Simulation summary

Compound  Case  Method  Remark  Result
Si(111):H with a single H on every topmost Si atom  Ta atom (bonded to 5 F and H) of intact adsorbed TaF5, surface coverage 0.87 nm⁻²  HSE06 ΔSCF on r²SCAN+rVV10 geometries  not checked against measurements; less sure, as electrons probably drifted into a level that the hole pulls down; less sure for a transition metal in a compound  Ta 4f7/2 binding energy shift relative to Ta bonded to 5 F in gas-phase TaF₅ -2.64 eV
bare NiAl (110) substrate  Ta atom (in a molecule with no bond to the surface; bonded to 5 N) of intact adsorbed Ta(NMe2)5, surface coverage 1.08 nm⁻²  RPBE ΔSCF on r²SCAN+rVV10 geometries  not checked against measurements; a charge-transfer final state, so the main line may lie higher; less sure for a transition metal in a compound  core-level Ta 4f7/2 binding-energy shift (relative to Ta bonded to 5 N in gaseous Ta(NMe2)5, after adding the adsorbate-free surface's work function) -0.38 eV
clean cubic TaN(100) in a distorted geometry  surface Ta atom (bonded to 5 N, and to F of the adsorbate; 0.7 Å below the adsorbate-free surface's top heavy atom) beside intact adsorbed CHF3, surface coverage 0.65 nm⁻²  PBEsol ΔSCF on r²SCAN+rVV10 geometries  its lab check passed, but had no case like this; the thin slab distorts; the surface is metastable, as it has a lower form; the slab is probably too thin, so it may be 0.4 eV off  Ta 4f7/2 CLS relative to the substrate component -0.13 eV